DFT results

## reaction Ru(dmbd)(CO)3* + O* → Ru(CH3C(CH)C(CH2)CH3)(CO)3* + OH* on Ru(10-15), dmbd: 2,3-dimethylbutadiene
harmonic transition-state theory on rev-vdW-DF2 results
remark: this method missed its lab check on barriers; the barrier may be far too high, as the path may not begin at the reactant's lowest pose
lg(kf/s⁻¹) at 200 °C, site-normalised, unit coverages: -3.5
lg(kf/s⁻¹) at 300 °C, site-normalised, unit coverages: -0.5
lg(kf/s⁻¹) at 400 °C, site-normalised, unit coverages: 1.6
base-10 logarithm of the per-site reverse rate constant in s⁻¹ at 300 °C and unit coverages: -5.1

## siloxane-terminated α-quartz SiO2(0001), band of the antisymmetric C-H stretch of CH3 bonded to N (the lower in wavenumber of 2 such; 2 modes per cell) at the reacting site after the step SiMe3(NMe2) → SiMe3* + NMe2*, 1.4 nm² per periodic cell
DFT (PBEsol) results
remark: not checked against measurements; the product may have lower forms; rough, from few k-points
in-plane IR intensity per cell (x + y): 100 km/mol

## amorphous ternary oxide containing gallium and zinc in a mole ratio of 1 to 5, Zn atom (bonded to 4 O at 1.91 to 2.02 Å), defect-free, melt-quenched sample 5
r2SCAN with semicore states results
remark: such values missed their lab check; a learned potential made the glass; the sign means little, as η is near 1
⁶⁷Zn C_Q: -21.9 MHz

## amorphous In-Ga-Zn oxide (In:Ga:Zn = 3:1:1), O atom (bonded to 2 In and 1 Zn; 1.93 Å from the defect) at interstitial H (charge +1; as a hydroxyl; nearest metals Ga at 2.4 Å, Zn at 2.4 Å, Zn at 2.7 Å, In at 3.0 Å and In at 3.2 Å)
HSE06 on r2SCAN geometries results
remark: such values missed their lab check; a learned potential made the glass
¹⁷O NMR quadrupolar coupling parameter C_Q: 4.55 MHz